Task: estimate the DFT-PBEsol result for orthorhombic LaV₂CoIr in Cmcm, No. 63.
Answer: elastic-constant Debye temperature T_D 297.1 K

Task: estimate the PET-OMAD-S (machine-learned potential) result for Pb3S2BrCl in Cm.
Answer: elastic-constant Debye temperature T_D 125.8 K